Calculated properties

| Formula | Symmetry | Case | Method | Formation energy per atom [eV/atom] |
|---|---|---|---|---|
| AlB5As6 | No. 6 | - | rev-vdW-DF2 | 0.04 |
| Ge2GaSbTe5 | No. 160 | - | r2SCAN+rVV10 | -0.11 |
| MgZn2S3 | No. 8 | Cm-ordered | r2SCAN | -1.19 |
| MnFeCoNi | No. 38 | - | PBE | 0.00 |
| GeZn6O7 | No. 12 | - | PBE | -1.16 |
| SrCd2F6 | P-3m1 | - | PBEsol | -2.75 |
| Mg3ZnSe4 | Cm | - | PBE | -1.11 |
| CrFeZnIn | No. 99 | - | PBE+rVV10L | 0.28 |
| TlAlH4 | I4/mcm | - | PBE | 0.13 |
| Cs6K3MnSb4 | P63/mmc | - | PBE | -0.35 |
| YbGePI | R3m | - | rev-vdW-DF2 | -0.99 |
| YNbC2 | No. 166 | - | PBEsol | -0.51 |